First-principles data

We ran DFT-r2SCAN on Ba1 O7 P2 Pd1 (No. 62) and found that its mean Bader basin volume (Ba) is 25.4 Å³, its mean Bader basin volume (Pd) is 16.3 Å³, its mean Bader basin volume (P) is 2.8 Å³ and its mean Bader basin volume (O) is 16.0 Å³.